## α-cristobalite SiO2(101) with 4.9 single silanols per nm², reaction O-AlEt2* + OH → O-AlEt(OH)* + Et (ligand's substitution by a radical; following O-H* + AlEt3 → O-AlEt2* + C2H6; the grafted Al is bonded to one O and one OH of the surface), 1.63 nm² cell
r2SCAN+rVV10 results
Bader atomic charge Q(Al) of the reacting atom in the transition-state structure: 2.47 e
Bader atomic charge Q(C) of the reacting atom in the transition-state structure: -0.25 e
Bader atomic charge Q(O) of the reacting atom in the transition-state structure: -1.40 e

## HCOOH(a) → HCO(a) + OH(a) on chlorine-precovered molybdenum (321) at 7.2 Cl nm⁻², 1.11 nm² cell
rev-vdW-DF2 results
transition-state C–O bond length for the bond being broken: 1.80 Å
imaginary frequency of the transition state (magnitude, rigid slab): 303 cm⁻¹
q_Bader(ads) at the TS: -0.95 e
ZPE correction to the forward barrier: -0.04 eV

## SiH2I adsorbed on Si-terminated IrSi(011) (axes b < a < c) precovered with 8.3 I per nm², 1.57 nm² cell
r2SCAN+rVV10//rev-vdW-DF2 results
remark: the same calculation in rev-vdW-DF2 missed its lab check on clean surfaces; the layer rearranges into a higher form than its reference, and a lower one may exist; an adsorbed state may be short-lived
formation energy w.r.t. SiH4(g) + HI(g) + H2(g): -0.83 eV
shift in adsorption energy vs. the clean surface (positive if weaker): 2.06 eV

## Al(C2H5)3_ad on the mixed Al–Rh termination of RhAl(110) already covered by Rh adatoms at an areal density of 15.8 nm⁻², 1.01 nm² cell
optB88-vdW//rev-vdW-DF2 results
remark: the same calculation in rev-vdW-DF2 missed its lab check on clean surfaces; an adsorbed state may be short-lived; it may split as it lands
energy of adsorption (negative = exothermic): -3.10 eV
shift in adsorption energy vs. the clean surface (positive if weaker): -1.38 eV

## ferroelectric orthorhombic HfO2, complex of a Si-for-Hf substitution and a Si-for-Hf substitution, charge -2, C1 symmetry, local vibrational mode: the 2nd highest of 7
r²SCAN results
mode kinetic energy fraction on O at 1.66 Å from the defect's Si: 0.03
mode kinetic energy fraction on O at 1.67 Å from the defect's Si: 0.02

## wurtzite AlN (P63mc), Li on Al's site next to Y on Al's site, charge -1, spin 1/2, about Cs symmetry, nucleus: Al with 4 N at 1.84 to 1.91 Å, 4.67 Å from the atom with the most spin, mean of 2 alike
r2SCAN on HSE06 geometries results
quadrupole coupling constant CQ(²⁷Al): -3.55 MHz
site spin magnetisation (Voronoi-cell integration): 0.004 electrons

## surface-fluorinated monoclinic ZrO2(-111) (F coverage: 18.0 atoms/nm²), ligand transfer F* + Ga(CH3)3 → CH3* + GaF(CH3)2, which hands CH3 to a top Zr atom (originally bonded to 5 F and 3 O), 1.33 nm² cell
r2SCAN+rVV10 results
remark: the starting site has a lower form; the surface is metastable, as it has a lower form
new C–Zr bond length in the product: 2.21 Å

## gaseous Ru(acac)2(cod), name: bis(acetylacetonato)(1,5-cyclooctadiene)ruthenium
ωB97X-D3(BJ) results
largest O-Ru-cod angle: 136 degrees